{"formula": "BaCu2O2", "sg": "I41/amd", "case": "p-type transport", "xc": "r2SCAN + SOC", "Seebeck coefficient at 300 K and a carrier concentration of 1e+18 cm⁻³ [uV/K]": 561, "Seebeck coefficient at 300 K and a carrier concentration of 1e+19 cm⁻³ [uV/K]": 364, "Seebeck coefficient at 300 K and a carrier concentration of 1e+20 cm⁻³ [uV/K]": 183, "Seebeck coefficient at 300 K and a carrier concentration of 1e+21 cm⁻³ [uV/K]": 67}
{"formula": "HoTe3", "sg": "Cmcm", "case": "n-type conduction", "xc": "r2SCAN + SOC", "remark": "The undoped crystal's own electrons and holes change the coefficient by 10 μV/K or more up to 10²¹ per cm³ at 300 K, up to 10²¹ at 600 K and up to 10²¹ at 900 K, and the second set's often at heavier doping and lower temperature too. Those values hang on the overlap, and on giving electrons and holes the same relaxation time. r2SCAN can close a real gap", "Seebeck coefficient at 300 K and a carrier concentration of 1e+18 cm⁻³ [uV/K]": -4, "Seebeck coefficient at 300 K and a carrier concentration of 1e+19 cm⁻³ [uV/K]": -4, "Seebeck coefficient at 300 K and a carrier concentration of 1e+20 cm⁻³ [uV/K]": -3, "Seebeck coefficient at 300 K and a carrier concentration of 1e+21 cm⁻³ [uV/K]": -2}
{"formula": "HfZr3O8", "sg": "P-1", "case": "holes", "xc": "HSE06 + SOC", "Seebeck coefficient at 300 K and a carrier concentration of 1e+18 cm⁻³ [uV/K]": 679, "Seebeck coefficient at 300 K and a carrier concentration of 1e+19 cm⁻³ [uV/K]": 481, "Seebeck coefficient at 300 K and a carrier concentration of 1e+20 cm⁻³ [uV/K]": 286, "Seebeck coefficient at 300 K and a carrier concentration of 1e+21 cm⁻³ [uV/K]": 101}
{"formula": "NaCa2IO6", "sg": "P21/c", "case": "n-type conduction", "xc": "HSE06 + SOC", "Seebeck coefficient at 300 K and a carrier concentration of 1e+18 cm⁻³ [uV/K]": -440, "Seebeck coefficient at 300 K and a carrier concentration of 1e+19 cm⁻³ [uV/K]": -246, "Seebeck coefficient at 300 K and a carrier concentration of 1e+20 cm⁻³ [uV/K]": -89, "Seebeck coefficient at 300 K and a carrier concentration of 1e+21 cm⁻³ [uV/K]": -21}
{"formula": "Na2TeO3", "sg": "P21/c", "case": "holes", "xc": "r2SCAN + SOC", "Seebeck coefficient at 300 K and a carrier concentration of 1e+18 cm⁻³ [uV/K]": 563, "Seebeck coefficient at 300 K and a carrier concentration of 1e+19 cm⁻³ [uV/K]": 366, "Seebeck coefficient at 300 K and a carrier concentration of 1e+20 cm⁻³ [uV/K]": 180, "Seebeck coefficient at 300 K and a carrier concentration of 1e+21 cm⁻³ [uV/K]": 41}
{"formula": "Ca2AsI", "sg": "R-3m", "case": "electrons", "xc": "HSE06 + SOC", "Seebeck coefficient at 300 K and a carrier concentration of 1e+18 cm⁻³ [uV/K]": -497, "Seebeck coefficient at 300 K and a carrier concentration of 1e+19 cm⁻³ [uV/K]": -301, "Seebeck coefficient at 300 K and a carrier concentration of 1e+20 cm⁻³ [uV/K]": -126, "Seebeck coefficient at 300 K and a carrier concentration of 1e+21 cm⁻³ [uV/K]": -33}
{"formula": "SrMg2BiSb", "sg": "P3m1", "case": "n-type conduction", "xc": "r2SCAN + SOC", "remark": "The undoped crystal's own electrons and holes change the coefficient by 10 μV/K or more up to 10¹⁸ per cm³ at 900 K, and the second set's often at heavier doping and lower temperature too. Those values hang on the gap, and on giving electrons and holes the same relaxation time. r2SCAN usually makes a gap too narrow. HSE06 gives these bands a gap of 0.86 eV", "Seebeck coefficient at 300 K and a carrier concentration of 1e+18 cm⁻³ [uV/K]": -517, "Seebeck coefficient at 300 K and a carrier concentration of 1e+19 cm⁻³ [uV/K]": -321, "Seebeck coefficient at 300 K and a carrier concentration of 1e+20 cm⁻³ [uV/K]": -143, "Seebeck coefficient at 300 K and a carrier concentration of 1e+21 cm⁻³ [uV/K]": -36}
{"formula": "LuPdAs", "sg": "P-62m", "case": "n-type conduction", "xc": "HSE06 + SOC", "Seebeck coefficient at 300 K and a carrier concentration of 1e+18 cm⁻³ [uV/K]": -6, "Seebeck coefficient at 300 K and a carrier concentration of 1e+19 cm⁻³ [uV/K]": -6, "Seebeck coefficient at 300 K and a carrier concentration of 1e+20 cm⁻³ [uV/K]": -9, "Seebeck coefficient at 300 K and a carrier concentration of 1e+21 cm⁻³ [uV/K]": -25}
{"formula": "As2Te5", "sg": "C2/m", "case": "n-type conduction", "xc": "HSE06 + SOC", "Seebeck coefficient at 300 K and a carrier concentration of 1e+18 cm⁻³ [uV/K]": 23, "Seebeck coefficient at 300 K and a carrier concentration of 1e+19 cm⁻³ [uV/K]": 9, "Seebeck coefficient at 300 K and a carrier concentration of 1e+20 cm⁻³ [uV/K]": -68, "Seebeck coefficient at 300 K and a carrier concentration of 1e+21 cm⁻³ [uV/K]": -22}
{"formula": "Na4SiO4", "sg": "P-1", "case": "p-type transport", "xc": "HSE06 + SOC", "remark": "The holes are so heavy that they may hop rather than move in bands, which the calculation assumes", "Seebeck coefficient at 300 K and a carrier concentration of 1e+18 cm⁻³ [uV/K]": 793, "Seebeck coefficient at 300 K and a carrier concentration of 1e+19 cm⁻³ [uV/K]": 594, "Seebeck coefficient at 300 K and a carrier concentration of 1e+20 cm⁻³ [uV/K]": 397, "Seebeck coefficient at 300 K and a carrier concentration of 1e+21 cm⁻³ [uV/K]": 204}
{"formula": "orthorhombic RuB2", "case": "n-type conduction", "xc": "r2SCAN + SOC", "remark": "The undoped crystal's own electrons and holes change the coefficient by 10 μV/K or more up to 10²¹ per cm³ at 300 K, up to 10²¹ at 600 K and up to 10²¹ at 900 K, and the second set's often at heavier doping and lower temperature too. Those values hang on the overlap, and on giving electrons and holes the same relaxation time. r2SCAN can close a real gap. HSE06 gives these bands no gap", "Seebeck coefficient at 300 K and a carrier concentration of 1e+18 cm⁻³ [uV/K]": 0, "Seebeck coefficient at 300 K and a carrier concentration of 1e+19 cm⁻³ [uV/K]": 0, "Seebeck coefficient at 300 K and a carrier concentration of 1e+20 cm⁻³ [uV/K]": 0, "Seebeck coefficient at 300 K and a carrier concentration of 1e+21 cm⁻³ [uV/K]": -2}
{"formula": "Ba2SrO3", "sg": "Immm", "case": "holes", "xc": "HSE06 + SOC", "Seebeck coefficient at 300 K and a carrier concentration of 1e+18 cm⁻³ [uV/K]": 691, "Seebeck coefficient at 300 K and a carrier concentration of 1e+19 cm⁻³ [uV/K]": 493, "Seebeck coefficient at 300 K and a carrier concentration of 1e+20 cm⁻³ [uV/K]": 300, "Seebeck coefficient at 300 K and a carrier concentration of 1e+21 cm⁻³ [uV/K]": 116}